DFT results

| formula | space group | method | remark | m_e* [mₑ] |
|---|---|---|---|---|
| BiAgFr2Br6 | Fm-3m | GGA-PBEsol | - | 0.28 |
| AlInMgTe4 | I-4 | r²SCAN+SOC | - | 0.45 |
| ordered Mg0.125Cd0.25Zn0.625Se | P3m1 | r²SCAN | - | 0.13 |
| ordered In0.2Ga0.8P0.8Sb0.2 | R3m | r²SCAN | doubtful: the gap is so narrow that the bands may be inverted | 0.16 |